DFT results

- a-InGaZnO4 at a low density of 5.53 g/cm³, In atom (bonded to 5 O; to 6 O without the defect; 2.42 Å from the defect) at an O vacancy holding one H (charge +1; as H on metal; the missing O was bonded to 3 In and 1 Ga; nearest metals Ga at 1.9 Å, In at 2.3 Å, In at 2.4 Å, In at 2.5 Å and In at 3.0 Å): r2SCAN (remark: not checked against measurements; a learned potential made the glass; without the cell's charged background, about 0.2 eV higher per unit of positive charge; with the core hole its sign may differ) initial-state indium 1s core-electron binding energy minus its mean value in the film without defects 0.31 eV, In 1s binding energy shift in the initial-state approximation, relative to the same atom without the defect 0.27 eV